DFT results

Q: What does DFT-r2SCAN give for an Er-on-Zr substitution (ErZr) in ZrO2 [Pca21]?
A: The unpaired electron count excluding 4f shells at charge +1 is 0.0, the unpaired electron count excluding 4f shells at charge 0 is 1 and the unpaired electron count excluding 4f shells at charge -1 is 0.0.

Task: estimate the a collision-limit estimate on PBE0-D3(BJ) result for the gas-phase reaction InMe2(NHiPr) → InMe2 + NHiPr (remark: not checked against measurements).
Answer: log10 of the upper limit to the high-pressure-limit rate constant (s⁻¹) at 200 °C -10.9, log10 of the upper limit to the high-pressure-limit rate constant (s⁻¹) at 300 °C -5.5 and log10 of the upper limit to the high-pressure-limit rate constant (s⁻¹) at 400 °C -1.7

Q: What does DFT-r2SCAN give for an In atom (neighbours O at 2.04, 2.08, 2.13, 2.16 and 2.18 Å; nearest metal Zn at 3.01 Å; 4.5 Å from the defect) at interstitial H (charge 0; as H on metal; nearest metals Zn at 1.7 Å, Ga at 3.0 Å, Zn at 3.4 Å, In at 3.4 Å and In at 3.5 Å) in amorphous In-Ga-Zn oxide (In:Ga:Zn = 2:1:2) (remark: a learned potential made the glass; the structure isn't a minimum in HSE06; this form is never the stable one in HSE06)?
A: The Ns↑ − Ns↓ in the atom's PAW sphere is -0.001 electrons, the on-site p spin magnetisation within the PAW radius is 0.000 electrons and the d component of the site-projected spin magnetisation (PAW sphere) is 0.001 electrons.

Q: What does optB88-vdW//rev-vdW-DF2 give for the reaction SiBr4* → SiBr3* + Br* on Mo(321) (remark: the same calculation in rev-vdW-DF2 missed its lab check; it probably has a faster way to split; no saddle, as the path falls straight to the products; a reactant or product has no intact minimum)?
A: The maximum energy along the proposed reaction path, relative to the gas-phase reactant is -2.61 eV.